Computed values

Compound, Space group, Method, Adsorption energy of whole H2 in the try's functional [eV]
CuInS4Si (110), "I-4, no. 82", r2SCAN+rVV10, -0.11